First-principles data

According to HSE06 ΔSCF on r2SCAN+rVV10 geometries, a C atom (in C4H12N2Sn; bonded to 3 H and N; one of 4 alike) of the adsorbed product of the step O-H* + O-Sn(NMe2)3* → (O)2Sn(NMe2)2* + HNMe2 (earlier: Sn(NMe2)4 binds at O-H and loses NMe2 as HNMe2) on a-SiO2 with OH coverage of 4.1 nm⁻² (adsorbed at a surface density of 0.69 × 10¹⁴ per cm²) (remark: not checked against measurements; one small patch, and a learned potential made the glass; the surface is metastable, as it has a lower form; the product may have lower forms) has a C 1s core-electron binding energy shift (ΔCEBE) relative to C attached to 3 H and one N in gaseous Sn(N(CH3)2)4 of 0.69 eV.